When ScAl₃(100) (Pm-3m)/ZnF₂(100) (P4₂/mnm), coincidence cell 2 is calculated with r2SCAN+rVV10, the shortest distance across is 1.72 Å and the interface dipole is -0.878 eV. When Fm-3m Co2MnSi(110) on Fm-3m K2Te(110) is calculated with r2SCAN+rVV10, the shortest distance across is 2.69 Å and the interface dipole is 2.68 eV.